Compound  Space group  System  Theory  Remark  Result
Ge–Sn bond oxidation in GeH₂(OH)-SnH₃ (GeSn cluster model) by aqueous H₂O₂  -  3 further explicit waters, etchant at 1 mol/L, multistep oxidation  ωB97M-V/SMD//B3LYP-D4  this method missed its lab check; the change with temperature is unreliable  Gibbs free energy barrier at 80 °C (largest rise from the reactants or any preceding minimum) 136.8 kJ/mol; decadic logarithm of the Eyring–Polanyi rate per bond in s⁻¹ at 80 °C with etchant at 1 mol dm⁻³ -7.4
Ru substituting for Ni at the coincidence interface of NiAl(110) with Ta-terminated WC-type TaN(0001)  -  most stable site, one solute atom per 1.51 nm², matched at 13:20 surface cells, rotated by 16.1°, TaN strained by 1.5% and -0.6%  r²SCAN  an idealized interface, with no sites tried inside the TaN  shortest Ru–Al interatomic distance involving the solute 2.48 angstrom; shortest Ru–Ta interatomic distance involving the solute 2.65 angstrom; shortest Ru–Ni interatomic distance involving the solute 2.85 angstrom; volume of the Voronoi polyhedron around the Ru solute 13.8 Å3
α-cristobalite SiO₂(101) surface with 4.9 single silanol groups/nm²  -  reaction Si-O-H* + LaCp3 → Si-O-La(C5H5)2* + CpH (next cycle's ligand exchange; following O-H* + SiCl4 → O-SiCl3* + HCl and then O-SiCl3* + H2O → O-SiCl2(OH)* + HCl and then O-SiCl2(OH)* + H2O → O-SiCl(OH)2* + HCl and then O-SiCl(OH)2* + H2O → O-Si(OH)3* + HCl; the grafted Si is bonded to one O of the surface), 1.63 nm² cell  HSE06-D3(BJ)//r²SCAN+rVV10 with a ωB97M-V cluster correction  not checked against measurements  ΔE_ads of the pre-reaction complex (negative when bound) -1.52 eV; reaction energy with reactants and products at infinite separation -0.44 eV; reaction energy ΔE from non-interacting reactants to adsorbed products, desorption not included -1.23 eV; energy required to desorb the gaseous product 0.79 eV
4H-SiC(0001̄) with each top C singly capped by H, 1.0 H per nm² of which are replaced by Br  -  reaction H(surface) + HBr(g) → Br(surface) + H2(g), 0.98 nm² cell  rev-vdW-DF2//r²SCAN+rVV10  r2SCAN+rVV10 missed its lab check on metals; on the hexagonally stacked one of this polytype's two terraces  average reaction energy from zero to this coverage 0.39 eV
gas-phase dissociative ionization e⁻ + SbH(iPr)2 → SbH(iPr)⁺ (rearranged) + iPr + 2 e⁻  -  -  CCSD(T)//ωB97X-D3(BJ)  not checked against measurements  Eth (thermochemical, 0 K) 9.85 eV
NTa₂  P3̄1m, #162  solute Pt atoms, rich limits set by the pure elements or spontaneous vacancies, ignoring other compounds  r²SCAN  not checked against measurements  activation energy for interstitial diffusion at equilibrium under Ta-rich conditions, referenced to the most stable site 5.04 eV; activation energy for interstitial diffusion at equilibrium under N-rich conditions, referenced to the most stable site 6.58 eV
Si₄O₅N₂ glass  -  reaction Si-O + H2 → Si-H + H-O of one molecule with one Si-O bond, at one 1.69 Å bond picked for a low transition state, with the attacked Si bonded to 3 N and 1 O, and the leaving O to 2 Si at an angle of 94° to the bond  transition-state theory on r²SCAN+rVV10  not checked against measurements; a learned potential made the glass; other bonds change too; may be several orders of magnitude too high; no tunnelling or back reaction  log10 of the reaction rate constant k in s⁻¹ at 25 °C, starting from the molecular precursor state beside the bond -16.2; lg r at 25 °C (reaction frequency r per bond in s⁻¹, gas uptake equilibrated at 1 bar) -20.8
wurtzite GaN  P63mc  Ca on Ga's site next to Mn on Ga's site, net spin 2 μB at charge +1 and 3 μB at charge 0  r²SCAN  such values missed their lab check  full width at half maximum of the emission band at 0 K for electron capture at charge +1 0.47 eV
hydroxylated monoclinic HfO2(-111), with 2.3 terminal OH and 2.3 bridging OH per nm²  -  C atom (in CH3Cl2Si; bonded to 3 H and Si) of reacted SiMeCl3 (split into CH3Cl2Si (on Hf and O) and Cl (on Hf)), coverage 0.76 per nm²  r²SCAN ΔSCF on r²SCAN+rVV10 geometries  not checked against measurements; other products may be lower  core-level C 1s binding-energy shift (relative to C bonded to 3 H and Si in gaseous SiMeCl3) -1.37 eV; initial-state part of the C 1s shift (relative to C bonded to 3 H and Si in gaseous SiMeCl3) -0.41 eV; final-state (screening) part of the C 1s shift (relative to C bonded to 3 H and Si in gaseous SiMeCl3) -0.96 eV
the gas-phase reaction AlCl2(O2CH) → AlCl2 + O2CH  -  -  a collision-limit estimate on CCSD(T)//PBE0-D3(BJ)  not checked against measurements; a large T1 diagnostic; the program warned about an electronic state  upper limit of log10 k∞ (k∞ in s⁻¹) at 200 °C -44.1; upper limit of log10 k∞ (k∞ in s⁻¹) at 300 °C -33.0; upper limit of log10 k∞ (k∞ in s⁻¹) at 400 °C -25.2
Al₃Zr  I4/mmm, #139  free-standing [110] nanowire (d = 0.48 nm), D023 structure, 6 atoms per repeat, as Al4Zr2  r²SCAN  -  proportion of bulk bonds up to 3.4 Å long missing from the unrelaxed as-cut structure 56 %; fraction of undercoordinated atoms in the ideal bulk-cut structure 100 %
MgZn7Se8  F-43m  Ba on Zn's site, an ordered alloy, on the 4b site with 4 Se neighbours at a mean 2.47 Å  DD-RSH-CAM  -  lowest thermodynamically stable charge state 0.00 e
single Ca atom on freestanding monolayer 1H-MoSe₂ with a V_Mo defect  -  -  rev-vdW-DF2 on r²SCAN+rVV10 geometries  not checked against measurements; leaving the opening costs more  through-plane migration barrier across the sheet from the deepest site 2.16 eV
additional Cl atom adsorbed on the Al-terminated (100) surface of RuAl carrying 5.6 preadsorbed Cl per nm²  -  1.07 nm² cell  optB88-vdW//rev-vdW-DF2  the same calculation in rev-vdW-DF2 missed its lab check on clean surfaces; the search may have missed a lower arrangement of the layer  adsorption energy E_ads (negative = bound) -3.75 eV; coverage-induced change in adsorption energy from the clean surface (positive if weaker) 0.49 eV
amorphous Ga-Zn oxide (Ga:Zn = 2:1)  -  O atom (bonded to 1 Ga and 2 Zn; 3.48 Å from the defect) (the lower in coupling of 2 such) at interstitial H (charge -1; as a hydroxyl; nearest metals Zn at 2.3 Å, Ga at 2.4 Å, Ga at 2.5 Å, Ga at 2.7 Å and Ga at 2.8 Å)  LAK on r²SCAN geometries  such values missed their lab check; a learned potential made the glass; metals trap two of the electrons; includes a lasting rearrangement of the glass  C_Q (e²qQ/h) of ¹⁷O 3.31 MHz
zinc-blende CdTe  F-43m  F on Te's site next to a vacancy of Cd, charge +1  r²SCAN  such values missed their lab check, which had only other elements  initial-state Te 3d core-level binding-energy shift relative to the perfect crystal, averaged over 2 atoms 5.2 Å from the defect center 0.18 eV; initial-state Cd 3d core-level binding-energy shift relative to the perfect crystal, averaged over 2 atoms 5.4 Å from the defect center 0.59 eV; Te 3d initial-state CLS (binding-energy scale, perfect-crystal reference) of one atom at a distance of 5.4 Å from the defect centre 0.35 eV; Cd 3d initial-state CLS (binding-energy scale, perfect-crystal reference) of one atom at a distance of 6.2 Å from the defect centre -0.05 eV; initial-state Cd 3d core-level binding-energy shift relative to the perfect crystal, averaged over 2 atoms 6.5 Å from the defect center 0.17 eV
tetragonal (P42/nmc) HfO₂:Ca with Ca at a cation-site fraction of 6.25% and compensating V_O at an O-site fraction of 3.12%  -  clamped to the polar phase's (001) plane at -2% biaxial strain, in its own lowest orientation, one quasi-random Hf30Ca2O62 cell  r²SCAN+rVV10  not checked against measurements; the tetragonal cell is distorted, and is tetragonal only on average  longest pseudocubic lattice parameter 5.143 angstrom
reaction in which HO₂⁻ in water oxidizes the silicon–silicon bond of the Si model cluster Si(OH)₃-Si(SiH₃)₃  -  3 further explicit waters, etchant at 1 mol/L, multistep oxidation  PBE0-D3(BJ)/SMD//B3LYP-D4  this method missed its lab check; the change with temperature is unreliable  decadic logarithm of the Eyring–Polanyi rate per bond in s⁻¹ at 80 °C with etchant at 1 mol dm⁻³ 5.3
AlN  -  (Ca_Al–Ti_Al) defect complex, charge +1, spin 1/2, about C1 symmetry, nucleus: Ti with 4 N at 1.85 to 1.93 Å, part of the defect, 4.76 Å from the atom with the most spin  r²SCAN on HSE06 geometries  -  Voronoi spin population of the atom 0.000 electrons
gas-phase ligand-exchange reaction Ga(C₂H₅)₃ + SiH₃N(CH₃)₂ → Ga(N(CH₃)₂)(C₂H₅)₂ + SiH₃CH₂CH₃  -  -  transition-state theory with Eckart tunneling on PW6B95-D3(BJ)//ωB97X-D3(BJ)  not checked against measurements  log10 k at 100 °C (high-pressure limit, k in cm³ molecule⁻¹ s⁻¹) -24.2; log10 k at 200 °C (high-pressure limit, k in cm³ molecule⁻¹ s⁻¹) -22.6; log10 k at 300 °C (high-pressure limit, k in cm³ molecule⁻¹ s⁻¹) -21.6; log10 k at 400 °C (high-pressure limit, k in cm³ molecule⁻¹ s⁻¹) -20.8
Ga_Hf defect near the interface between amorphous HfO₂ and the amorphous InGaZn₄O₇ beneath it  -  1.0 Å into the amorphous HfO2 from interface 1, at a site bonded to 7 O  HISS  one site in one model; a metastable level in HSE06; includes a wider rearrangement of the stack; involves a charge at which the stack's own anions bond to each other; not converged with the cell's size; the same calculation in HSE06 missed its lab check  (+1/0) charge transition level above the VBM of amorphous InGaZn₄O₇ 2.94 eV
the gas-phase ligand exchange RuOF4 + SiH2Cl2 → RuH(O)F3 + SiHCl2F  -  -  transition-state theory with Eckart tunneling on ωB97M-V//ωB97X-D3(BJ)  not checked against measurements  log10 of the per-collision reaction probability at 100 °C in the high-pressure limit -12.5; log10 of the per-collision reaction probability at 200 °C in the high-pressure limit -11.0; log10 of the per-collision reaction probability at 300 °C in the high-pressure limit -10.0; log10 of the per-collision reaction probability at 400 °C in the high-pressure limit -9.3
aqueous SiF3-OHf(OH)3  -  before any attack on the bond shown by the dash  ωB97M-V/SMD//B3LYP-D4  -  WBI of the Si–O bond to the leaving group 0.89; q_IAO(central Si) 2.12 e; IAO charge on the leaving O -0.98 e; energy of the highest occupied molecular orbital -11.536 eV; LUMO energy (may be a diffuse state) 0.482 eV
trivalent Ge center back-bonded to two Ge atoms and one O atom near the Ge(001)/Al₂O₃ interface  -  0.3 Å into the Ge from interface 2, the lower (001) face of Ge against Al2O3, total charge 0, reaction: Ge-H + H′2 → Ge-H′ + HH′  HISS + transition-state theory with a kT/h prefactor  one path at one site in one model; more than one step, with one saddle converged; not checked against measurements  log10 of the ZPE-corrected forward rate constant in s⁻¹ at 125 °C -12.5; log10 of the ZPE-corrected forward rate constant in s⁻¹ at 400 °C -1.9; zero-point-corrected log10 of the reverse reaction rate in s⁻¹ at 125 °C -12.5; zero-point-corrected log10 of the reverse reaction rate in s⁻¹ at 400 °C -1.9
Si(111) surface with each topmost Si atom bonded to one H atom  -  etch step (*Si)3SiH + Br(g) → (*Si)3Si• + HBr(g) (Br• taking H), 1.15 nm² cell  HSE06-D3(BJ)//r²SCAN+rVV10 with a ωB97M-V cluster correction  not checked against measurements; without the halogen atom's spin-orbit coupling  ΔE_rxn with reactants and products at infinite separation -0.32 eV
amorphous Ga-Zn oxide (Ga:Zn = 1:2)  -  O atom (bonded to 1 Ga and 2 Zn; 2.64 Å from the defect) at an O vacancy holding one H (charge +1; as H on metal; the missing O was bonded to 1 Ga and 2 Zn; nearest metals Ga at 1.7 Å, Zn at 2.0 Å, Zn at 2.1 Å, Ga at 3.0 Å and Zn at 3.4 Å)  HSE06 on r²SCAN geometries  such values missed their lab check; a learned potential made the glass; the sign means little, as η is near 1  C_Q (e²qQ/h) of ¹⁷O 3.91 MHz
Si-terminated tetragonal WSi₂(112) surface with one Si atom at 4.4 Å depth replaced by Zr  -  -  r²SCAN+rVV10 on rescaled rev-vdW-DF2 geometries  the same calculation in rev-vdW-DF2 missed its lab check on pure metals  substitution energy of Zr for Si relative to bulk Zr and bulk Si 1.51 eV
hydroxylated α-Al2O3(0001), with 5.1 terminal OH and 5.1 bridging OH per nm²  -  surface O atom (bonded to 2 H and Al; donating an H bond to O; 0.1 Å below the adsorbate-free surface's top heavy atom) beside reacted HBr (split into Br (on Al) and H (on O)), coverage 0.73 per nm²  PBEsol ΔSCF on r²SCAN+rVV10 geometries  its lab check passed, but had no case like this; other products may be lower  O 1s BE (vs. E_vac of the adsorbate-free surface, one-point calibration to experiment) 539.52 eV; EB(O 1s) − EB(substrate O 1s) 3.01 eV
the reaction Ni(CH3CH(CH3)NCHCHNC(CH3)CH3)* → Ni* + CH3CH(CH3)NCHCHNC(CH3)CH3* on Ni(111)  -  -  r²SCAN+rVV10//rev-vdW-DF2  the same calculation in rev-vdW-DF2 missed its lab check; DFT didn't follow the whole path  Ea from the adsorbed reactant 0.92 eV
monoclinic O₂Zr  P2₁/c, #14  (C_O–Si_Zr) defect complex, charge +1, spin 1/2, on the O site with 4 Zr at a mean 2.21 Å, about C1 symmetry, nucleus: O with 1 Si at 1.65 Å and 2 Zr at 2.13 to 2.20 Å, 2.68 Å from the atom with the most spin  DD-PBE0 on HSE06 geometries  this charge is never the stable one  ¹⁷O hyperfine coupling (Axx + Ayy + Azz)/3 -4.15 MHz; anisotropic ¹⁷O hyperfine coupling constant b (A∥ = a + 2b) -1.57 MHz; CQ(¹⁷O) -3.00 MHz; Voronoi spin population of the atom 0.010 electrons
a single Pt adatom on bare WC(0001), ending in W  -  -  r²SCAN+rVV10  this method missed its lab check on metal adatoms  Ead, free-atom reference (negative for exothermic adsorption) -6.700 eV
W vacancy near the interface of h-BN on monolayer WSe₂  -  3.2 Å into the monolayer WSe2 from interface 2, at a site bonded to 6 Se  r²SCAN+rVV10  one site in one model; shallow levels aren't counted; includes a wider rearrangement of the stack; the carrier is trapped on other atoms nearby  equilibrium charge state at EF = E_VBM of monolayer WSe₂ 0.00 e; stable charge state with the Fermi level at the conduction band minimum of monolayer WSe₂ -2 e